Computed values

When an O atom (bonded to 1 In and 2 Ga; 3.29 Å from the defect) at an O vacancy (charge +2; the missing O was bonded to 3 Ga; nearest metals Ga at 2.1 Å, Ga at 2.4 Å, Ga at 2.5 Å, In at 3.2 Å and Ga at 3.3 Å) in amorphous In-Ga oxide (In:Ga = 1:2) is calculated with r2SCAN (remark: not checked against measurements; a learned potential made the glass; without the cell's charged background, about 0.2 eV higher per unit of positive charge; with the core hole its sign may differ), the initial-state O 1s core-level shift (CLS) from the mean O binding energy in the defect-free film is 0.36 eV and the change in the atom's initial-state O 1s binding energy on introducing the defect is -0.06 eV.
We ran r2SCAN on an O atom (bonded to 4 In; to 3 In without the defect; 3.88 Å from the defect) at an O vacancy (charge +2; the missing O was bonded to 3 In and 1 Zn; nearest metals Zn at 2.1 Å, In at 2.4 Å, In at 2.5 Å, In at 3.0 Å and Zn at 3.7 Å) in amorphous In-Zn-O with In:Zn = 2:1 (remark: not checked against measurements; a learned potential made the glass; includes a lasting rearrangement of the glass; without the cell's charged background, about 0.2 eV higher per unit of positive charge; with the core hole its sign may differ) and found that its initial-state O 1s core-level shift (CLS) from the mean O binding energy in the defect-free film is -0.28 eV and its change in the atom's initial-state O 1s binding energy on introducing the defect is -0.04 eV.
We ran r2SCAN on an O atom (bonded to 2 In, 1 Ga and 1 Zn; 2.91 Å from the defect) at an O vacancy with one H 2.2 Å away (charge -1; as H on metal; the missing O was bonded to 1 In and 2 Ga; the metals nearest to the vacant site are Ga at 1.0 Å, Ga at 1.8 Å, In at 2.7 Å, In at 3.0 Å and Zn at 3.4 Å) in amorphous oxide with a metal composition of In:Ga:Zn = 2:1:1 (remark: not checked against measurements; a learned potential made the glass; metals trap two of the electrons, and in HSE06 such forms are almost never as stable as charge +1; without the cell's charged background, about 0.2 eV higher per unit of positive charge; with the core hole its sign may differ) and found that its initial-state O 1s core-level shift (CLS) from the mean O binding energy in the defect-free film is 0.33 eV and its change in the atom's initial-state O 1s binding energy on introducing the defect is -0.17 eV.
We ran r2SCAN on an O atom (bonded to 1 Ga and 2 Zn; 3.02 Å from the defect) at an O vacancy (charge +2; the missing O was bonded to 1 In, 1 Ga and 1 Zn; nearest metals Ga at 2.4 Å, Zn at 2.6 Å, In at 2.6 Å, Ga at 2.8 Å and Ga at 2.9 Å) in amorphous oxide with a metal composition of In:Ga:Zn = 1:4:1 (remark: not checked against measurements; a learned potential made the glass; without the cell's charged background, about 0.2 eV higher per unit of positive charge; with the core hole its sign may differ) and found that its initial-state O 1s core-level shift (CLS) from the mean O binding energy in the defect-free film is -0.24 eV and its change in the atom's initial-state O 1s binding energy on introducing the defect is 0.20 eV.